First-principles data

HSE06 on r2SCAN+rVV10 geometries predicts that Ba-doped tetragonal (P42/nmc) Hf0.5Zr0.5O2 with Ba on 6.25% of cation sites and compensating vacancies on 3.12% of O sites (epitaxially strained to the (001) plane of the polar phase at 0% biaxial strain, in its own lowest-energy orientation, single Hf15Zr15Ba2O62 SQS) (remark: not checked against measurements; the tetragonal cell is distorted, and is tetragonal only on average) has an offset of the highest occupied level from that of the polar Pca2_1 film, aligned at the anions of -0.05 eV and a conduction band minimum relative to that of the polar Pca21 film (aligned at the anions) of 0.15 eV.
HSE06 on r2SCAN+rVV10 geometries predicts that the P21/c monoclinic phase of ZrO2 with Ga dopants at 12.5% of cation sites and charge-neutralizing O vacancies at 3.12% of sites (epitaxially strained to the (111) plane of the polar phase at 0% biaxial strain, in its own lowest-energy orientation, single Zr28Ga4O62 SQS) (remark: not checked against measurements; the polar phase is strongly distorted; the monoclinic phase is strongly distorted) has an offset of the highest occupied level from that of the polar Pca2_1 film, aligned at the anions of -0.10 eV and a conduction band minimum relative to that of the polar Pca21 film (aligned at the anions) of -0.22 eV.
HSE06 on r2SCAN+rVV10 geometries gives the P21/c monoclinic phase of HfO2 with Be dopants at 3.12% of cation sites and charge-neutralizing O vacancies at 1.56% of sites (epitaxially strained to the (111) plane of the polar phase at 0% biaxial strain, in its own lowest-energy orientation, single Hf31BeO63 SQS) (remark: not checked against measurements; the monoclinic phase is strongly distorted) an offset of the highest occupied level from that of the polar Pca2_1 film, aligned at the anions of -0.07 eV and a conduction band minimum relative to that of the polar Pca21 film (aligned at the anions) of 0.26 eV.
HSE06 on r2SCAN+rVV10 geometries predicts that Be-doped tetragonal (P42/nmc) Hf0.5Zr0.5O2 with Be on 3.12% of cation sites and compensating vacancies on 1.56% of O sites (epitaxially strained to the (001) plane of the polar phase at +2% biaxial strain, in its own lowest-energy orientation, single Zr16Hf15BeO63 SQS) (remark: not checked against measurements; the tetragonal cell is distorted, and is tetragonal only on average) has an offset of the highest occupied level from that of the polar Pca2_1 film, aligned at the anions of -0.14 eV and a conduction band minimum relative to that of the polar Pca21 film (aligned at the anions) of 0.22 eV.
HSE06 on r2SCAN+rVV10 geometries gives vacancy-compensated Ba-doped ZrO2 in the antipolar Pbca structure, 6.25% Ba on cation sites, 3.12% V_O on O sites (epitaxially strained to the (111) plane of the polar phase at 0% biaxial strain, in its own lowest-energy orientation, single Zr30Ba2O62 SQS) (remark: not checked against measurements) an offset of the highest occupied level from that of the polar Pca2_1 film, aligned at the anions of -0.11 eV and a conduction band minimum relative to that of the polar Pca21 film (aligned at the anions) of -0.01 eV.
HSE06 on r2SCAN+rVV10 geometries gives polar orthorhombic (Pca21) HfO2 with Sc on 12.5% of the cation sites and compensating vacancies on 3.12% of the O sites (epitaxially strained to the (111) plane of the polar phase at 0% biaxial strain, in its own lowest-energy orientation, single Hf28Sc4O62 SQS) (remark: not checked against measurements) an offset of the highest occupied level from that of the polar Pca2_1 film, aligned at the anions of 0.00 eV and a conduction band minimum relative to that of the polar Pca21 film (aligned at the anions) of 0.00 eV.
HSE06 on r2SCAN+rVV10 geometries predicts that vacancy-compensated Gd-doped ZrO2 in the antipolar Pbca structure, 12.5% Gd on cation sites, 3.12% V_O on O sites (epitaxially strained to the (111) plane of the polar phase at +2% biaxial strain, in its own lowest-energy orientation, single Zr28Gd4O62 SQS) (remark: not checked against measurements; the polar phase is strongly distorted; a more distorted form of the stress-free polar phase is lower; 4f levels left out) has an offset of the highest occupied level from that of the polar Pca2_1 film, aligned at the anions of -0.05 eV and a conduction band minimum relative to that of the polar Pca21 film (aligned at the anions) of 0.13 eV.
HSE06 on r2SCAN+rVV10 geometries predicts that t-phase HfO2 (space group P42/nmc) with 6.25 cation% La and 6.25 cation% Nb (epitaxially strained to the (001) plane of the polar phase at -2% biaxial strain, in its own lowest-energy orientation, single Hf28La2Nb2O64 SQS) (remark: not checked against measurements; the tetragonal cell is distorted, and is tetragonal only on average) has an offset of the highest occupied level from that of the polar Pca2_1 film, aligned at the anions of -0.20 eV and a conduction band minimum relative to that of the polar Pca21 film (aligned at the anions) of 0.08 eV.
HSE06 on r2SCAN+rVV10 geometries gives polar orthorhombic (Pca21) Hf0.5Zr0.5O2 (clamped to the polar phase's (101) plane at -3% biaxial strain, in its own lowest orientation, one quasi-random Hf16Zr16O64 cell) (remark: not checked against measurements) an offset of the highest occupied level from that of the polar Pca2_1 film, aligned at the anions of 0.00 eV and a conduction band minimum relative to that of the polar Pca21 film (aligned at the anions) of 0.00 eV.
HSE06 on r2SCAN+rVV10 geometries gives vacancy-compensated Ga-doped ZrO2 in the antipolar Pbca structure, 6.25% Ga on cation sites, 1.56% V_O on O sites (epitaxially strained to the (001) plane of the polar phase at -1% biaxial strain, in its own lowest-energy orientation, single Zr30Ga2O63 SQS) (remark: not checked against measurements) an offset of the highest occupied level from that of the polar Pca2_1 film, aligned at the anions of -0.06 eV and a conduction band minimum relative to that of the polar Pca21 film (aligned at the anions) of 0.00 eV.
HSE06 on r2SCAN+rVV10 geometries predicts that Be-doped tetragonal (P42/nmc) ZrO2 with Be on 3.12% of cation sites and compensating vacancies on 1.56% of O sites (epitaxially strained to the (001) plane of the polar phase at +2% biaxial strain, in its own lowest-energy orientation, single Zr31BeO63 SQS) (remark: not checked against measurements; the tetragonal cell is distorted, and is tetragonal only on average) has an offset of the highest occupied level from that of the polar Pca2_1 film, aligned at the anions of -0.21 eV and a conduction band minimum relative to that of the polar Pca21 film (aligned at the anions) of 0.34 eV.